First-principles data

orthorhombic W4Ag (010) [#69] (4.5 Å film) was studied in DFT (PBE), where its workfunction equals 4.47 eV.

A sheet of TiS2 [P-3m1] (2 layers) was studied in DFT (LDA), where its workfunction equals 6.08 eV.